First-principles data

crystal  space group  system  theory  remark  result
tetragonal CuInGeSe4  #82  (001) facet, terminated by 2 Se, with CuIn beneath, from the bulk band edges  HSE06 hybrid DFT  -  ionization potential 5.9 eV
hexagonal RbAu5  #191  (11-21) facet, terminated by a half layer of Au, with RbAu4 beneath  r2SCAN meta-GGA  -  direction-averaged surface stress (tensile positive) 1.1 N/m
triclinic Ga3AlO6  #2  N-for-O substitution, site 2i at 0.45 0.35 0.94  r²SCAN with HSE06 band edges  further charges may be stable  (0/1-) acceptor level above the valence band 1.93 eV; (0/1-) acceptor level below the conduction band 2.70 eV
huntite CaMg3(CO3)4  -  Mn-for-Mg substitution  r²SCAN with HSE06 band edges  -  (2+/1+) double donor level above the valence band 0.91 eV; (2+/1+) double donor level below the conduction band 6.12 eV; (1+/0) donor level above the valence band 2.10 eV; (1+/0) donor level below the conduction band 4.94 eV; (0/1-) acceptor level above the valence band 6.24 eV; (0/1-) acceptor level below the conduction band 0.79 eV
beta-sodium azide  -  (11-20) facet, NaN3-terminated, with NaN3 beneath, from the bulk band edges  HSE06 hybrid DFT  -  electron affinity (EA) 0.7 eV
rhombohedral Ta14AuS2  #148  (0001) facet, Ta3S-terminated, with Ta beneath  r2SCAN meta-GGA  -  direction-averaged surface stress (tensile positive) 3.3 N/m
orthorhombic cobalt diselenide  -  dilute N-for-Se substitution  r2SCAN meta-GGA  with a chemical potential of -0.32 eV for the replaced atom  solution energy relative to the elemental solute 2.66 eV
orthorhombic CdZnS2  #33  In-for-Cd substitution  r²SCAN with HSE06 band edges  further charges may be stable  number of unpaired electrons in the +1 charge state 0.00; number of unpaired electrons in the 0 charge state 1
Zn4Se3S  R3m  neutral S vacancy, S-rich  r2SCAN meta-GGA  -  formation enthalpy 4.0 eV
chalcopyrite CuBSe2  -  -  r2SCAN meta-GGA  -  mean atomic volume 17 Å^3/atom
orthorhombic PtF4 (platinum(IV) fluoride)  #43  Li at an interstitial site, in the growth that favours it most  r²SCAN with HSE06 band edges  -  formation energy E_f of the defect with charge +1 for a Fermi level at the top of the valence band -1.32 eV; formation energy E_f of the defect with charge 0 for a Fermi level at the top of the valence band 1.00 eV
antimonselite (antimony(III) selenide)  -  In-for-Sb substitution, site 4c at 0.36 0.25 0.96  HSE06 hybrid DFT  further charges may be stable  (0/2-) transition level above the valence band 1.25 eV; (0/2-) transition level below the conduction band 0.20 eV